Compound & Symmetry & Method & Remark & Result \\
\hline
CaPb$_2$ & Pnma & PET-MAD-S 1.6 (machine-learned potential) & - & shear modulus (Hill average) 8.93 GPa; Young's modulus (Hill average) 24.68 GPa; highest zone-centre vibration of the computed cell 167.2 cm⁻¹; Poisson's ratio (Hill average) 0.381; longitudinal speed of sound in a polycrystal 2.388 km/s; transverse speed of sound in a polycrystal 1.047 km/s \\
CoAlCl6 & C2 & rVV10 & - & shear modulus (Hill average) 14.38 GPa; Young's modulus (Hill average) 36.53 GPa; Poisson's ratio (Hill average) 0.271 \\
MgHf$_2$Zr & P4mm & PET-OMAD-S (machine-learned potential) & - & shear modulus (Hill average) 35.81 GPa; Young's modulus (Hill average) 92.89 GPa; elastic constant C11 145.5 GPa; elastic constant C12 27.94 GPa; elastic constant C13 60.24 GPa; elastic constant C33 99.65 GPa \\
Ba$_2$Ir$_2$S$_3$O & Pm & MACE-MPA-0 (machine-learned potential) & - & shear modulus (Hill average) 16.89 GPa; Young's modulus (Hill average) 45.67 GPa; highest zone-centre vibration of the computed cell 403.6 cm⁻¹; Poisson's ratio (Hill average) 0.352; longitudinal speed of sound in a polycrystal 3.249 km/s; transverse speed of sound in a polycrystal 1.552 km/s \\
Ce2GdMn6Si6 & Fmmm & SevenNet-0 (machine-learned potential) & - & shear modulus (Hill average) 45.07 GPa; Young's modulus (Hill average) 120.7 GPa; highest zone-centre vibration of the computed cell 377.4 cm⁻¹; energy of mixing from GdMn2Si2 and CeMn2Si2 in the I4/mmm structure 1.696 meV/atom; Poisson's ratio (Hill average) 0.339; longitudinal speed of sound in a polycrystal 5.358 km/s \\
PbFe$_2$SnO$_6$ & Pmn2$_1$ & SevenNet-l3i5 (machine-learned potential) & not the ground state & shear modulus (Hill average) 59.92 GPa; Young's modulus (Hill average) 158.1 GPa; Poisson's ratio (Hill average) 0.319; longitudinal speed of sound in a polycrystal 5.541 km/s; transverse speed of sound in a polycrystal 2.855 km/s; elastic Debye temperature 415.1 K \\
In$_5$N$_2$P$_3$ & Cm & SevenNet-l3i5 (machine-learned potential) & - & shear modulus (Hill average) 28.72 GPa; Young's modulus (Hill average) 76.07 GPa; Poisson's ratio (Hill average) 0.324; Vickers hardness (empirical estimate) 4.337 GPa; longitudinal speed of sound in a polycrystal 4.508 km/s; transverse speed of sound in a polycrystal 2.300 km/s \\
Na3Ba3AsSb2 & P-62m & PET-MAD-S 1.6 (machine-learned potential) & - & shear modulus (Hill average) 19.69 GPa; Young's modulus (Hill average) 48.00 GPa; elastic constant C11 48.76 GPa; elastic constant C12 15.66 GPa; elastic constant C13 17.04 GPa; elastic constant C33 60.39 GPa \\